DFT results

[r2SCAN meta-GGA] RbAgRe2O8 (C2/m): ΔE(VB1–VB2) = 0.37 eV
[r2SCAN meta-GGA] Ti2Co3Ge (P63/mmc): principal EFG component V_zz at the Ti site = -0.48 ×10²¹ V/m², quadrupole asymmetry parameter for titanium = 0.00, absolute value of the nuclear quadrupole coupling constant of titanium = 2.86 MHz, Ti NQR frequency ν_NQR (highest line) = 0.612 MHz, principal EFG component V_zz at the Co site = 2.94 ×10²¹ V/m², quadrupole asymmetry parameter for cobalt = 0.37
[HSE06 hybrid DFT] Ca2TiVO6 (C2/m): theoretical electronic band gap = 2.16 eV
[r2SCAN meta-GGA] BaCuF6 (P-1): energy above hull (E_hull) = 2 meV per atom, crystal binding energy relative to isolated atoms = 3.87 eV atom⁻¹, volumetric mass density = 4.86 g cm⁻³